When an interstitial molybdenum atom in ceria (CeO2) is calculated with r2SCAN with HSE06 band edges (remark: further charges may be stable), the emission linewidth at 300 K for electron capture by the +3 charge state is 0.32 eV.
When interstitial selenium in NaCl-type CaSe (optimal growth conditions for forming the defect) is calculated with r2SCAN+rVV10 with HSE06 band edges, the energy of defect formation with the Fermi level at the gap centre is 2.21 eV.
When the (0001) surface of CsSmS2 (R-3m) (ending in half a plane of Cs over S, from the bulk band edges) is calculated with r2SCAN+rVV10 (remark: 4f levels left out), the ionization potential is 2.11 eV.
We ran HSE06 on hafnium-site tungsten neighboring interstitial oxygen in baddeleyite-type HfO2 and found that its complex binding energy for E_F at midgap (isolated defects minus complex) is 1.19 eV and its complex binding energy for neutral defects (isolated defects minus complex) is 2.53 eV.
When copper interstitial migration in ordered ferroelectric HfZrO4 (+1 charge state) is calculated with RPA+ on r2SCAN's orbitals (remark: this method missed its lab check), the migration barrier along [1 0 0] is 1.13 eV.
When Si vacancy in ZnSiAsP (Cc) is calculated with HSE06, the trap level E_t − E_v (+2/+1) is 0.30 eV, the trap depth E_c − E_t (+2/+1) is 1.51 eV, the trap level E_t − E_v (+1/0) is 0.43 eV, the trap depth E_c − E_t (+1/0) is 1.38 eV, the trap level E_t − E_v (0/-3) is 1.50 eV and the trap depth E_c − E_t (0/-3) is 0.31 eV.
When Te on As's site in BaAs2 (Pc) (site 2a at 0.9 0.35 0.71) is calculated with HSE06, the trap level E_t − E_v (+1/0) is 0.65 eV, the trap depth E_c − E_t (+1/0) is 0.17 eV, the trap level E_t − E_v (0/-1) is 0.65 eV and the trap depth E_c − E_t (0/-1) is 0.17 eV.
We ran r2SCAN+rVV10 with HSE06 band edges on Sb on Ag's site in Ag3SbSe2S2 (C2) (site 2a at 0 0 0) (remark: further charges may be stable; From another starting structure this defect rearranged the whole cell, so a lower form exists, its energies are upper limits, and its levels may be wrong) and found that its emission linewidth at 300 K for electron capture by the +2 charge state is 0.23 eV.
When a (100)-oriented surface of C15 ZrZn2 (top layer half a plane of Zn, then Zr) is calculated with r2SCAN, the E_vac − E_F is 3.79 eV.
When the (010) surface of C6H6CuN5 (Pmmn) (ending in 2 H (out of NH2) over C, H, C, N (out of NH2), CuC2N3, NH2, C, C, H, H, C, C and NH2, from the bulk band edges) is calculated with HSE06, the ionization potential is 4.25 eV.
When a (101)-oriented surface of Co4 Ge6 Mn1 (I-42m, tetragonal) (top layer half a plane of MnGe, then Ge) is calculated with r2SCAN, the E_vac − E_F is 4.36 eV.
We ran r2SCAN+rVV10 with HSE06 band edges on tellurium-site nitrogen in Al2 Se2 Te1 (I4_1md, tetragonal) (optimal growth conditions for forming the defect) and found that its energy of defect formation with the Fermi level at the gap centre is 3.26 eV.
We ran r2SCAN+rVV10 on a self-trapped hole in PtP2S6 (C2) (remark: no self-trapped carrier was found) and found that its polaron self-trapping energy is 0.00 eV.
We ran r2SCAN+rVV10 with HSE06 band edges on Te on Zn's site in Zn2TeSe (R3m) (site 3a at 0 0 0) and found that its trap level E_t − E_v (+2/+1) is 0.21 eV, its trap depth E_c − E_t (+2/+1) is 1.33 eV, its trap level E_t − E_v (+1/0) is 0.61 eV, its trap depth E_c − E_t (+1/0) is 0.93 eV, its trap level E_t − E_v (0/-1) is 0.99 eV and its trap depth E_c − E_t (0/-1) is 0.56 eV.
When Ag on Zn's site next to Na on Zn's site in wurtzite ZnO (P63mc) is calculated with HSE06 (remark: a level of Na_Zn may be missing), the complex binding energy for E_F at the VBM (isolated defects minus complex) is 0.58 eV, the complex binding energy for E_F at midgap (isolated defects minus complex) is 0.08 eV, the complex binding energy for E_F at the CBM (isolated defects minus complex) is -0.49 eV and the complex binding energy for neutral defects (isolated defects minus complex) is 0.86 eV.
When a (010)-oriented surface of S1 Sr4 Te3 (P2/c, monoclinic) (top layer 2 Te, then 2 Sr) is calculated with r2SCAN+rVV10, the filled surface-state position with respect to the VB maximum is 0.50 eV and the tensile surface stress τ averaged over in-plane directions is 0.6 N/m.